{"compound": "ZrTeS4", "space_group": "C2/m", "system": "sheet, 3 layers", "method": "rVV10", "electron affinity [eV]": 5.11}
{"compound": "Ca3FeN3", "space_group": "Cmcm, #63", "system": "(001) surface plane, 9.9 Å film", "method": "r²SCAN", "electron affinity [eV]": 2.87}